Computed values

crystal; symmetry; functional; remark; result
C1 La6 Zn2; P2_1/c; r2SCAN; -; calculated electronic band gap 0.00 eV
Co3 Ni1 Sc2; R-3m; r2SCAN; metallic, and in good metals electrons carry most of the heat; "Pugh's ductility index (B/G) 2.30; longitudinal sound velocity 5.81 km s⁻¹; shear sound velocity 3.05 km s⁻¹; average sound velocity 3.41 km s⁻¹; Debye characteristic temperature 425 K; amorphous limit of the lattice thermal conductivity 1.2 W/(m K)"
Au1 F2; I4/mcm; r2SCAN; -; "fluorine electric field gradient (V_zz) 20.4 ×10²¹ V/m²; asymmetry parameter of the electric field gradient at F 0.30"
SrCa2Ga2; P4/mbm; r2SCAN; -; "interband ε_2 at 3 eV 3.3; interband ε_2 at 5 eV 5.3"
ordered YCuSn0.5Si0.5; P-6m2; r2SCAN; -; "plasma frequency 2.91 eV; root mean square (RMS) electron velocity on the Fermi surface 4.45 ×10⁵ m/s; resistivity–mean free path product (ρλ) 30.1 ×10⁻¹⁶ Ω m²; lowest plasma frequency ω_p 1.66 eV; maximum plasma frequency 3.36 eV; resistivity–mean free path product along the best axis 22.3 ×10⁻¹⁶ Ω m²"
C6H12Li2O12S2; P-1; r²SCAN+rVV10; -; "dE_g/dP -3.5 meV/GPa; calculated volume deformation potential of the band gap a_V 0.10 eV; calculated derivative of the smallest direct gap with respect to ln V -0.13 eV; K 26.8 GPa"
Au5 Li1 Pd2; I4/mmm; r2SCAN; -; "absorption cross section per particle volume (C_abs/V) for a small sphere immersed in water, 400 to 700 nm 24 μm²/μm³; absorption cross section per particle volume (C_abs/V) for a small sphere immersed in water, 700 to 1350 nm 4.8 μm²/μm³"
Ga1 Zn11 Zr1; C2/m; r2SCAN; -; "zirconium electric field gradient (V_zz) 2.12 ×10²¹ V/m²; asymmetry parameter of the electric field gradient at Zr 0.54; unsigned quadrupole coupling constant (QCC) of Zr 9.04 MHz; Zr NQR frequency ν_NQR (highest line) 2.58 MHz; gallium electric field gradient (V_zz) -1.75 ×10²¹ V/m²; asymmetry parameter of the electric field gradient at Ga 0.17"